| formula | symmetry | theory | remark | alloy formation enthalpy from the Fm-3m parent compounds PbSe and CdSe [meV atom⁻¹] |
|---|---|---|---|---|
| CdPbSe2 | P4/mmm, tetragonal | LDA | doubtful: it includes the strain energy of another functional's geometry | 56.66 |